{"compound": "η-Ta₂N₃", "method": "r²SCAN", "magnetic moment [μ_B/atom]": 0.00}
{"compound": "NaV2O4", "space_group": "Pnma", "method": "r²SCAN", "magnetic moment [μ_B/atom]": 0.43}
{"compound": "TeSe2O6", "space_group": "P21/c", "method": "HSE", "magnetic moment [μ_B/atom]": 0.00}
{"compound": "Ba2Sr2GeTe2", "space_group": "I-4", "method": "r²SCAN+rVV10", "magnetic moment [μ_B/atom]": 0.00}
{"compound": "BaCdSiTe₄", "space_group": "Ama2, no. 40", "method": "r²SCAN+rVV10", "magnetic moment [μ_B/atom]": 0.00}
{"compound": "Mo₃Si₅", "space_group": "P4/mmm, no. 123", "method": "r²SCAN", "magnetic moment [μ_B/atom]": 0.00}
{"compound": "Mg8Si7PoF48", "space_group": "R-3", "method": "r²SCAN", "magnetic moment [μ_B/atom]": 0.00}
{"compound": "MgSnP2", "space_group": "I-42d", "method": "HSE", "magnetic moment [μ_B/atom]": 0.00}